Computed values

trigonal RbNaCdSe2 (P3m1) / r2SCAN+rVV10 / mean atoms-in-molecules (AIM) charge on Rb 0.79 e / mean atoms-in-molecules (AIM) charge on Na 0.82 e / mean atoms-in-molecules (AIM) charge on Cd 0.72 e / mean atoms-in-molecules (AIM) charge on Se -1.16 e
Mn2Mo3O8 (P63mc) / r2SCAN+U / mean atoms-in-molecules (AIM) charge on Mn 1.56 e / mean atoms-in-molecules (AIM) charge on Mo 2.15 e / mean atoms-in-molecules (AIM) charge on O -1.20 e
Y6Se2S3 (R-3m) / r2SCAN / mean atoms-in-molecules (AIM) charge on Y 1.40 e / mean atoms-in-molecules (AIM) charge on Se -1.59 e / mean atoms-in-molecules (AIM) charge on S -1.74 e
tetragonal Y2Rh5ZnB2 (P4/mbm) / r2SCAN / mean atoms-in-molecules (AIM) charge on Y 1.69 e / mean atoms-in-molecules (AIM) charge on Rh -0.65 e / mean atoms-in-molecules (AIM) charge on Zn 0.23 e / mean atoms-in-molecules (AIM) charge on B -0.18 e
Y2Ni3PdP4 (P-4m2) / r2SCAN / mean atoms-in-molecules (AIM) charge on Y 1.79 e / mean atoms-in-molecules (AIM) charge on Ni -0.10 e / mean atoms-in-molecules (AIM) charge on Pd -0.41 e / mean atoms-in-molecules (AIM) charge on P -0.72 e
Sr4Pd5P5 (Cmcm) / r2SCAN / mean atoms-in-molecules (AIM) charge on Sr 1.43 e / mean atoms-in-molecules (AIM) charge on Pd -0.42 e / mean atoms-in-molecules (AIM) charge on P -0.72 e
tetragonal Ba2Fe2OS2F2 (I4/mmm) / r2SCAN / mean atoms-in-molecules (AIM) charge on Ba 1.60 e / mean atoms-in-molecules (AIM) charge on Fe 1.20 e / mean atoms-in-molecules (AIM) charge on O -1.35 e / mean atoms-in-molecules (AIM) charge on S -1.28 e / mean atoms-in-molecules (AIM) charge on F -0.85 e
rhombohedral Y2CTe (R-3m) / r2SCAN / mean atoms-in-molecules (AIM) charge on Y 1.82 e / mean atoms-in-molecules (AIM) charge on C -2.31 e / mean atoms-in-molecules (AIM) charge on Te -1.33 e
hexagonal Ti5Ru (P6_3/mmc) / r2SCAN / mean atoms-in-molecules (AIM) charge on Ti 0.51 e / mean atoms-in-molecules (AIM) charge on Ru -2.54 e
cubic Ba8In3 (Pm-3m) / r2SCAN / mean atoms-in-molecules (AIM) charge on Ba 0.85 e / mean atoms-in-molecules (AIM) charge on In -2.28 e
orthorhombic Nb2P (Pmma) / r2SCAN / mean atoms-in-molecules (AIM) charge on Nb 0.80 e / mean atoms-in-molecules (AIM) charge on P -1.60 e
Mg4In2Bi (I-42d) / r2SCAN / mean atoms-in-molecules (AIM) charge on Mg 1.40 e / mean atoms-in-molecules (AIM) charge on In -1.80 e / mean atoms-in-molecules (AIM) charge on Bi -2.01 e
orthorhombic Fe3Ni3Ir2 (Immm) / r2SCAN / mean atoms-in-molecules (AIM) charge on Fe 0.47 e / mean atoms-in-molecules (AIM) charge on Ni -0.13 e / mean atoms-in-molecules (AIM) charge on Ir -0.51 e
orthorhombic CsNdZnSe3 (Cmcm) / r2SCAN+rVV10 / mean atoms-in-molecules (AIM) charge on Cs 0.81 e / mean atoms-in-molecules (AIM) charge on Nd 1.89 e / mean atoms-in-molecules (AIM) charge on Zn 0.72 e / mean atoms-in-molecules (AIM) charge on Se -1.14 e
Y7Cu3 (P63mc) / r2SCAN / mean atoms-in-molecules (AIM) charge on Y 1.01 e / mean atoms-in-molecules (AIM) charge on Cu -2.35 e
SrY2Si6 (P6/mmm) / r2SCAN / mean atoms-in-molecules (AIM) charge on Sr 1.27 e / mean atoms-in-molecules (AIM) charge on Y 1.64 e / mean atoms-in-molecules (AIM) charge on Si -0.76 e